Calculated properties

HSEsol run on KCaAs in #187 finished: computed band gap = 0.65 eV
DFT-HSE06 run on ThMn₄As₄ in #10 finished: computed band gap = 0.19 eV
DFT-HSE06 run on PbSiF₆ in #166 finished: computed band gap = 7.69 eV
r2SCAN+rVV10 run on NaCl-type NpTe finished: computed band gap = 0.00 eV